compound, symmetry, case, method, remark, surface energy [J/m2]
cubic strontium nickelate, -, (100) facet, r²SCAN, -, 1.0
Nd2Tc2O7, Fd-3m, (211) facet, r²SCAN, -, 1.7
NbMoB, Cmcm, (150) facet, GGA-PBEsol, -, 3.3
Tc3Fe13, Amm2, (120) facet, r²SCAN, -, 2.7
MgSb4Te7, P-3m1, (0001) facet, r²SCAN, -, 0.0
Ir2NbAl, Fm-3m, (111) facet, r²SCAN, -, 1.3
CaMgAl, Imma, (211) facet, r²SCAN, -, 0.8
Cu21Ag19, P1, (01-1) surface, r²SCAN, -, 1.2
Ta2CrRe, Fm-3m, (110) surface, r²SCAN, -, 2.9
WC-type CrC, P-6m2, "(21-31) surface, no spin", r²SCAN, -, 3.5
potassium molybdate(VI), C2/m, (20-1) facet, r²SCAN, -, 0.2
Na3SrTa4O12, Amm2, (013) surface, r²SCAN, -, 1.2
CrB-type vanadium monoboride, Cmcm, (131) facet, r2SCAN+rVV10, -, 4.2
AgBO2, Cc, (010) surface, r²SCAN, -, 0.6
Tb2Au2Zn15, R-3m, (0001) facet, r²SCAN, -, 1.1
elemental mercury, R-3m, (10-14) facet, r²SCAN, -, 0.3
LaPd2As2, I4/mmm, (103) facet, r²SCAN, -, 0.7
In5As3Se3, P31m, (10-10) facet, r²SCAN, -, 0.5
Pd3Sb, Pmmn, (100) facet, r²SCAN, perhaps lowered by a distortion, 0.9
Cu2BeSnS4, I-4, (112) facet, r²SCAN, may be polar, 0.5
YRu2RhB2, Cmmm, (041) facet, r²SCAN, -, 2.2
Sr24Hf6O35Se, P1, (120) facet, r²SCAN, -, 0.8
Pd9ZnSb2, P4/mmm, (112) surface, GGA-PBEsol, -, 1.5
Ga4SbP3, Amm2, (124) facet, r2SCAN+rVV10, -, 0.8
Sn15CH64, P1, (1-11) surface, r2SCAN+rVV10, -, 0.1
LiTb16P15, Im-3m, (310) facet, r²SCAN, -, 1.0
Y3Pt5Cu2, P4/mbm, (310) facet, r²SCAN, perhaps lowered by a distortion, 1.5
Hg2Ge2As3P, C2, (110) facet, r2SCAN+rVV10, -, 0.7
CdZn4O5, Cmc21, (310) facet, r²SCAN, -, 1.1
MgCdTe2, P-4m2, (112) facet, r2SCAN+rVV10, -, 0.4
La2TlN, Cmcm, (041) facet, r²SCAN, -, 0.9
NbTe5, Cmcm, (010) facet, r²SCAN, -, 0.0